Q: What does r²SCAN+rVV10 give for GeAsS3F (C2/m)?
A: The density is 3.21 g/cm³, the energy above competing phases is 36 meV/atom and the cohesive energy is 3.60 eV/atom.